[PBE] TiZrLaLiO₆ [P2/m] (remark: doubtful): directional harmonic mean hole mass ⟨1/mh*⟩⁻¹ = 1.661 m0
[PBE] NiAs-type chromium monotelluride [P6₃/mmc]: a = 4.117 angstrom, cell parameter along the c axis = 6.262 angstrom, theoretical density = 6.490 g cm⁻³, mean nearest-neighbour (NN) spacing = 2.846 angstrom, minimum distance from Cr to its nearest neighbors = 2.846 angstrom, longest center-to-vertex distance in the Cr coordination polyhedron = 3.131 angstrom; vs expt.: a = 3.981 Å
[MACE-MPA-0 (machine-learned potential)] VNb₄C₂N₃ [P6̄m2]: elastic stiffness coefficient c44 = 102.5 GPa, Poisson's ratio (Voigt–Reuss–Hill average) = 0.327, longitudinal wave velocity of the polycrystalline aggregate = 8.505 km s⁻¹, speed of sound (shear waves, polycrystal) = 4.316 km s⁻¹, elastic Debye temperature θD = 651.1 K
[PBE] GaTlSSe, nanosheet: a = 3.892 angstrom, mean nearest-neighbour (NN) spacing = 2.561 angstrom, out-of-plane distance between the outermost atoms = 5.109 angstrom
[PBE] RuCuGa4 [Pmmm], +1.5% biaxial strain in the (001) plane, other dimensions held: N(E) within ~0.2 eV of EF = 0.362 states/eV per atom
[PBE] Pt₅Co₄Fe₃ [Pmmm]: N(E) within ~0.4 eV of EF = 0.890 states/eV per atom, electron spin polarization in an energy window around EF = -49.71 %, highest spin moment of any atom = 3.078 μ_B
[PBEsol] Mg4PbP2Bi2 [P4/mmm]: N(E) within ~0.2 eV of EF = 0.602 states/eV per atom
[PBE+D3(BJ)] Fe2SeTe [P4/nmm], +2% uniaxial strain along [110]: calculated band gap = 0.00 eV